Simulation summary

compound & system & functional & remark & isotropic S-33 hyperfine coupling of the atom with the most spin (charge state +1) [MHz] \\
\hline
S-decorated O vacancy near the interface of amorphous HfO2 on amorphous SiO2 & 1.2 Å into the a-HfO2 from interface 1 & HSE06 & one site in one model; the defect moves or rebonds away from this site; this method missed its lab check & 16.2 \\